DFT results

Zn2TlSb2 (I4cm, #108) by r²SCAN -> crystallographic density D_x 7.30 g cm⁻³, energy relative to the most stable decomposition products 36 meV/atom, crystal binding energy relative to isolated atoms 2.06 eV/atom, electronic density of states at the Fermi level N(E_F) 0.503 per eV per atom
Ba3La4O9 (R3, #146) by PBE0, of the electrons alone, at long wavelengths -> birefringence 0.011, refr. index 1.925
ZnPo (zinc polonide) (F-43m, #216) by r²SCAN -> crystallographic density D_x 7.14 g cm⁻³, energy relative to the most stable decomposition products -291 meV/atom; vs measured: density 7.2 g/cm³ (sphalerite)
GaVO4 (gallium vanadate) (Cmcm, #63), temperature: 300, mass of: Ga, mass: 52.0 by Boltzmann equation in r2SCAN+U, with Ga's mass set to 52 -> κ_C/(κ_P + κ_C) at room temperature (phonon BTE, r2SCAN+U, mass substitution on one element) 2.74 %, relative contribution of four-phonon processes to the scattering of heat-carrying modes at room temperature, from the r²SCAN+U Boltzmann transport equation with the atomic mass of one element modified 3.6 %, mean free path above which phonons carry half of the heat at room temperature (Boltzmann transport equation, r²SCAN+U, altered mass for one element) 46.5 nm, lattice thermal conductivity along the a axis at room temperature from the Boltzmann transport equation using r²SCAN+U, with the mass of one element altered 16.48 W/m·K, κ_ph along b (300 K, Peierls–Boltzmann equation, r²SCAN+U, mass substitution on one element) 12.57 W/m·K, phonon thermal conductivity in the c direction at room temperature from the BTE with r2SCAN+U force constants and an artificial mass for one element 11.72 W/m·K
chalcopyrite copper aluminum diselenide, gap: HSE06, wavelength: 193, period: 100, width: 30, height: 200 by Meep, on r2SCAN with the gap of HSE06 -> wire-grid polarisation extinction ratio for 193 nm light 43.6 dB, transmission of the wire grid at 193 nm 8 %
Li3YIn4(01-18) (R-3m, #166) by r2SCAN+rVV10 -> γ_surf 0.83 J/m^2
Nb2VC3 (C2/m) by r²SCAN -> net magnetic moment μ 0.00 μB/atom
MgSbF5 (P21/c) by r²SCAN -> shear modulus G 29 GPa, Young's modulus 73 GPa
Sr2La2O5 (Cmce, #64) by r²SCAN -> shear modulus G 47 GPa, Young's modulus 124 GPa
ScCuIn2 (I4/mmm, #139) by r2SCAN+rVV10 -> enthalpy of formation -0.39 eV/atom
Ta2N (ditantalum nitride) (P-31m, #162) by r²SCAN -> shear modulus G 163 GPa, Young's modulus 415 GPa; vs measured: Ta2N (P63/mmc): Young's modulus 350 GPa (as-sputtered, less dense than annealed film, on sapphire, nanoindentation)
LaCoSi3(101) (I4mm, #107), without spin polarization by r²SCAN -> γ_surf 1.43 J/m^2